orthorhombic PbFeO(BO3) in Pnma, #62; HSE06+D3, Reuss's bound, as under hydrostatic pressure; B0 66 GPa